Computed values

clean ruthenium (0001) surface, tricarbonyl(trimethylenemethane)ruthenium adsorbed on a full inhibitor layer of bis(dimethylamino)dimethylsilane (bound by SiMe2(NMe2)2 → SiC6H17N2* + ½ H2; 1.9 per nm²), less one molecule per cell,, 1.57 nm² cell, gas at 10 Pa by transition-state theory on optB88-vdW//r²SCAN+rVV10 (remark: not checked against measurements; with estimated vibrations) → base-10 logarithm of the equilibrium fractional coverage of the intact adsorbate at 250 °C, without reactions 0.0